Simulation summary

compound; space group; system; functional; remark; result
Hf2ZrS4Se2; -; 2D slab; r2SCAN; -; "cell parameter a 3.704 Å; unit-cell parameter b 19.24 Å; thickness t measured between outermost atomic centres 3.038 Å"
VCrFe2; F-43m; -; AM05; -; theoretical energy band gap 0.00 eV
Pd2Au3In; Fddd; neutral Au_i defect, simulation box of 36 atoms; GAM; -; mean density of states in a window of roughly ±0.4 eV centred on E_F 0.330 states/eV per atom
Ba2AgAuPb12; I4/mmm; -; PET-OMAD-S (machine-learned potential); -; ΔH_f -0.16 eV atom⁻¹
Ba2Mn2As2N; C2/m; -; r2SCAN; -; mean density of states in a window of roughly ±0.4 eV centred on E_F 0.689 states/eV per atom
In4TeSe2S; Pm; neutral O interstitial, 32-atom cell, from the pure elements; LDA; doubtful: it includes the strain energy of another functional's geometry; E_f -2.01 eV
CaIr2SiGe; P4/nmm; (100) surface, 6.2 Å film; LDA; doubtful: it includes the strain energy of another functional's geometry; E_surf 1.60 J/m2
Mg4Ag3; R-3; neutral Ag_Mg defect (next to 6 Ag and 2 Mg), 28-atom cell, Ag-rich growth conditions; PET-OMat-S (machine-learned potential); -; E_f -0.25 eV
In7AlAs3Sb5; P3m1; neutral Sb_i defect, simulation box of 48 atoms; r2SCAN+D4; -; theoretical electronic gap between occupied and empty levels 0.000 eV
Y6SbP2Se3; P-1; S substituting for P, 1 in 6; PET-OMAD-S (machine-learned potential); -; substitution energy E_sub -0.61 eV
NbPt6In; P4/mmm; neutral C interstitial, 32-atom cell, from the pure elements; HSE06; doubtful: it includes the strain energy of another functional's geometry; E_f 4.26 eV
Pt3Cu; R-3m; (11-20) surface, 4.1 Å film; AM05; doubtful: it includes the strain energy of another functional's geometry; E_surf 2.54 J/m2
Al3GaNPAs2; Cm; -; PET-MAD-S 1.6 (machine-learned potential); -; ΔH_f -0.63 eV atom⁻¹
YScAlIn3Te6; C2; -; r2SCAN; -; "mean interatomic distance between scandium and its 6 nearest neighbouring atoms 2.970 Å; mean interatomic distance between aluminum and its 6 nearest neighbouring atoms 2.866 Å"
Ga2Se2Te; Cc; neutral V_Te defect, 40 atoms per supercell, pure elements as reference; r2SCAN; doubtful: it includes the strain energy of another functional's geometry; E_f 2.38 eV
LaScNiS3; P2_1/m; Se_S defect (4-fold site), 1 in every 12 substituted; HSE06; -; theoretical electronic gap between occupied and empty levels 0.000 eV
scandium monosilicide; Pnma; -; PET-MAD-S 1.6 (machine-learned potential); -; ΔH_f -0.87 eV atom⁻¹
HfZr4Ag; P4/mmm; (110) surface, 8.8 Å film; r2SCAN; -; theoretical energy band gap 0.00 eV
Rh4CuAl5; P4/mmm; -; HSE06; -; mean density of states in a window of roughly ±0.2 eV centred on E_F 0.177 states/eV per atom
UAs2; P4/nmm; (100) surface, 9.8 Å film; PBEsol; -; E_vac − E_F 3.84 eV
Co4PtNi2; R3m; (11-20) surface, 5.1 Å film; PBEsol; doubtful: the cell isn't fully relaxed; E_surf 2.49 J/m2
Y3PtIn3Sn2; -; (10-10) film, about 13 Å thick (on the ordered crystal's own axes); r2SCAN; -; mean density of states in a window of roughly ±0.2 eV centred on E_F 0.328 states/eV per atom
MgPtPdAl; F-43m; (110) face, 13.1 Å thick; r2SCAN; -; E_surf 1.24 J/m2
ordered In0.5Al1.5O3; Cm; -; PBEsol; doubtful; m_h* (harmonic average over directions) 1.491 m0